With r2SCAN, we obtain for an O atom (bonded to 2 In and 1 Ga at 1.84 to 2.12 Å) in amorphous oxide with a metal composition of In:Ga:Zn = 4:2:3 (undefected host, quenched structure no. 5) (remark: such values missed their lab check; a learned potential made the glass) a ¹⁷O C_Q of 4.75 MHz and an electric field gradient asymmetry parameter of 0.41.
With LAK on r²SCAN geometries, we obtain for an O atom (bonded to 2 In and 2 Zn; 3.45 Å from the defect) at interstitial H (charge -1; as H on metal; nearest metals Ga at 1.5 Å, Zn at 2.5 Å, In at 2.5 Å, Ga at 3.0 Å and Zn at 3.4 Å) in amorphous In-Ga-Zn oxide (In:Ga:Zn = 1:3:2) (remark: such values missed their lab check; a learned potential made the glass; usually not the lowest form at this charge; the sign means little, as η is near 1) a ¹⁷O C_Q of -1.90 MHz.
Calculations on an O atom (bonded to 1 Ga and 3 Zn at 1.84 to 2.12 Å) in amorphous oxide with a metal composition of In:Ga:Zn = 2:1:2 (undefected host, quenched structure no. 3) with HSE06 on r²SCAN geometries (remark: such values missed their lab check; a learned potential made the glass) yield a ¹⁷O C_Q of -2.82 MHz.
With LAK on r²SCAN geometries, we obtain for an O atom (bonded to 1 In, 1 Ga and 1 Zn; 2.70 Å from the defect) at an O vacancy holding one H (charge +1; as H on metal; the missing O was bonded to 1 In, 1 Ga and 1 Zn; nearest metals In at 2.0 Å, Zn at 2.0 Å, Ga at 3.4 Å, In at 3.6 Å and Zn at 4.1 Å) in low-density non-crystalline InGaZnO4 (mass density 4.75 g/cm³) (remark: such values missed their lab check; a learned potential made the glass) a ¹⁷O C_Q of 4.62 MHz.